First-principles data

Compound; Space group; System; Theory; Result
monoclinic BaSrBiTaO6; P21, No. 4; -; HSE06; theoretical VBM–CBM gap 4.0 eV
tetragonal Ba5Te4I6; P4/n, No. 85; -; r2SCAN+rVV10; "mass density 5.45 g/cm^3; energy relative to the most stable decomposition products 42 meV/atom; cohesive energy 3.79 eV atom⁻¹"
CsCl-type LaTl; Pm-3m, No. 221; -; r2SCAN; enthalpy of formation -0.5 eV atom⁻¹
monoclinic ordered Hf0.5Zr0.5O2; P21, No. 4; -; r2SCAN; "mass density 8.20 g/cm^3; energy relative to the most stable decomposition products 19 meV/atom; cohesive energy 7.66 eV atom⁻¹"
tetragonal Tl2BiGaTe4; I-42m, No. 121; -; r2SCAN+rVV10; "mass density 7.57 g/cm^3; energy relative to the most stable decomposition products 69 meV/atom; cohesive energy 2.86 eV atom⁻¹"
rhombohedral LiCrTeSe; R3m, No. 160; -; r2SCAN+rVV10; conduction-band effective mass 1.31 mₑ
rhombohedral NaLiAs2Te4; R-3m, No. 166; -; r2SCAN+rVV10; "lowest optical phonon frequency ω_opt(Γ) 28 1/cm; highest phonon frequency at Γ with the non-analytical term correction 293 1/cm"
cubic NaRe2O6; Fm-3m, No. 225; -; r2SCAN; theoretical VBM–CBM gap 0.0 eV
orthorhombic NaMg2TcN4; Pmn21, No. 31; -; r2SCAN; "mass density 3.46 g/cm^3; energy relative to the most stable decomposition products -38 meV/atom; cohesive energy 4.38 eV atom⁻¹"
rhombohedral Cs2Mg(TeO3)2; R-3m, No. 166; start: r²SCAN; G0W0 from r2SCAN; "minimum over k of Ec(k) − Ev(k) in r2SCAN-based G0W0 6.28 eV; smallest vertical gap minus band gap by single-shot GW on r2SCAN orbitals 0.00 eV"
Ag3AsI6; P-3; -; r2SCAN+rVV10; atomic volume 36 Å³/atom
trigonal zinc phosphorus triselenide; P-31c, No. 163; -; a calculation of effective masses (r2SCAN on HSE06+D3's structure, without spin-orbit coupling); "lowest hole effective mass in any crystal direction 0.47 mₑ; effective hole mass mh* along the direction of largest mass 43.04 mₑ; splitting between the top two valence bands at the VBM 0.00 eV; smallest splitting between the lowest and next conduction bands near the conduction band minimum 0.36 eV; closest approach in energy of the top valence band to the next lower band around the VBM 0.00 eV; splitting between the spin-up and spin-down conduction band minima 0.00 eV"
trigonal AlTeBr3Cl4; P3, No. 143; -; r2SCAN+D4; atomic volume 34 Å³/atom
trigonal RbFeCoH6; P3m1, No. 156; -; r2SCAN; theoretical VBM–CBM gap 0.6 eV
rhombohedral ordered NaBr0.2Cl0.8; R-3m, No. 166; -; r2SCAN; magnetic moment 0.0 μ_B/atom
Zn2P2S6; C2/m; -; HSE06; theoretical Eg^dir 3.60 eV